First-principles data

| formula | symmetry | method | result |
|---|---|---|---|
| Au17 Ba2 | R-3m | r2SCAN | (ρλ)_max (worst transport axis) 40.5 ×10⁻¹⁶ Ω m² |
| Sr2CaScSe4 | P2/m | r2SCAN+rVV10 | (ρλ)_max (worst transport axis) 35.6 ×10⁻¹⁶ Ω m²; current spin polarisation P 3 % |
| Au3 Ti2 Zr3 | P63/mcm | r2SCAN | (ρλ)_max (worst transport axis) 48.1 ×10⁻¹⁶ Ω m²; current spin polarisation P 6 % |
| FeCo2Pt3 | Cmmm | r2SCAN | (ρλ)_max (worst transport axis) 14.5 ×10⁻¹⁶ Ω m²; current spin polarisation P 77 % |